DFT results

## monoclinic RhV3O9 (C2/c, no. 15)
r²SCAN results
electron effective mass: 1.30 electron masses

## orthorhombic YTaPd2Sn2 (Pmn2_1, no. 31)
r²SCAN results
electron density of states mass: 1.3 m_e
effective density of conduction states at 300 K: 3.9e+19 per cm³
distance to the next conduction band: 0.00 eV
hole mass: 0.77 m_e
hole density of states mass: 1.1 m_e
effective density of valence states at 300 K: 3.1e+19 per cm³

## orthorhombic Ca2Ir4PtB4 (Fmmm, no. 69)
r²SCAN results
elastic constant (C44): 93.5 GPa
elastic constant (C55): 112 GPa
elastic constant (C66): 82.2 GPa

## cubic Cs4Pa3NpS12 (Im-3m, no. 229)
r2SCAN+rVV10 results
electron density of states mass: 4.0 m_e
effective density of conduction states at 300 K: 2e+20 per cm³
distance to the next conduction band of its spin: 0.00 eV
hole mass: 1.1 m_e
hole density of states mass: 2.8 m_e
effective density of valence states at 300 K: 1.2e+20 per cm³

## triclinic C8H12Cl2N2O2 (P-1, no. 2)
r2SCAN+rVV10 results
energy above hull: 273 meV/atom
cohesive energy: 4.44 eV/atom
density: 1.61 g/cm³

## NiWO(PO4)2 (Pnma)
r2SCAN+U results
electrons per atom (filled shells, O 2p): 5.0
band centre from the valence band top (filled shells, O 2p): -3.81 eV

## monoclinic AgBi2TaO6 (P2_1/c, no. 14)
r²SCAN results
volume: 15 Å³ per atom

## orthorhombic Cs2C3HO3N3·2H2O (Imm2, no. 44)
r²SCAN results
mean Bader charge (Cs): 0.90 e
mean Bader charge (C): 1.89 e
mean Bader charge (O): -1.29 e
mean Bader charge (N): -1.33 e
mean Bader charge (H): 0.60 e